Computed values

hexagonal NiSc2SbO6 [P6_3/m] was studied in r2SCAN+U+rVV10 (remark: the magnetic order is undecided), where its net magnetic moment μ equals 0.03 μ_B/atom. monoclinic Al9P [Pm] (NM calculation) was studied in r²SCAN, where its volumetric mass density equals 2.63 g/cc, its cohesive energy (E_coh) equals 3.64 eV/atom and its density of states at the Fermi energy equals 0.307 per eV per atom. Within r²SCAN, Si3B4 [P-1] is found to have a volumetric mass density of 2.39 g/cc, a decomposition energy ΔE_d (compound minus competing phases) of 38 meV/atom, a cohesive energy (E_coh) of 5.53 eV/atom and a density of states at the Fermi energy of 0.02 per eV per atom. monoclinic KMn4Fe2O11(OH) [C2/m] was studied in r2SCAN+U, where its ΔE_f equals -1.79 eV/atom. orthorhombic GdTiO3 [Pnma] was studied in r2SCAN+U, where its volumetric mass density equals 7.09 g/cc and its decomposition energy ΔE_d (compound minus competing phases) equals -60 meV/atom. Within r²SCAN, orthorhombic KBa2SrCrTiRu2O12 [Cmme] is found to have an energy gain of the lowest magnetic state found (collinear or noncollinear) over the trial's own order of 7.3 meV per magnetic atom, a stabilisation energy of non-collinear magnetic order at fixed crystal structure of 8.4 meV per magnetic atom, an angle between moments on the nearest non-collinearly aligned neighbours of 162 degrees, a noncollinear (NCL) energy gain ΔE vs. the lowest collinear (CL) state of 7.3 meV per magnetic atom, an energy gain of noncoplanar order over the lowest coplanar or collinear state of 0.0 meV per magnetic atom and an energy of the FM state above the lowest magnetic order (collinear or noncollinear) of 258 meV per magnetic atom. monoclinic Cs5Ag5ZnAs4 [P2/m] was studied in HSE06 with spin-orbit coupling, where its calculated VBM–CBM gap equals 2.12 eV. Within r2SCAN+U, orthorhombic CaW2O6 [Pmn2_1] is found to have a bulk elastic modulus of 163 GPa. VPO5 [P21/m] (start: r²SCAN) was studied in G0W0 from r2SCAN, where its minimum direct gap from r²SCAN-based G₀W₀ equals 3.03 eV and its direct QP gap minus fundamental QP gap (G_0W_0 from r2SCAN) equals 0.02 eV. orthorhombic Sr4SiSe2 [Amm2] was studied in r²SCAN, where its ΔE_f equals -1.50 eV/atom. orthorhombic Ge2TeS6 [Cmmm] was studied in r2SCAN+rVV10, where its ΔE_f equals -0.12 eV/atom. trigonal Cr2Si [P31m] was studied in r²SCAN, where its volume per atom equals 13.2 Å^3/atom. trigonal BaMnFe4O8 [P31c] was studied in r2SCAN+U, where its volumetric mass density equals 5.11 g/cc and its decomposition energy ΔE_d (compound minus competing phases) equals 53 meV/atom. Within r2SCAN+rVV10, orthorhombic CuSc2TeO6 [Pnma] is found to have a calculated smallest valence-to-conduction band separation at the same k-point of 1.27 eV. Within r2SCAN+rVV10, triclinic BiSnGeO5 [P1] is found to have a volumetric mass density of 8.02 g/cc, a decomposition energy ΔE_d (compound minus competing phases) of 69 meV/atom and a cohesive energy (E_coh) of 4.71 eV/atom. Within r²SCAN, tetragonal Mn4Rh2PdPt [I4/mmm] is found to have a max. atomic moment of 3.96 Bohr magnetons, a spontaneous magnetization of 0.00 T, an absolute spin polarisation at the Fermi level of 0.00 % and an energy of the lowest non-ferromagnetic order relative to the ferromagnetic state of -26.5 meV per magnetic atom.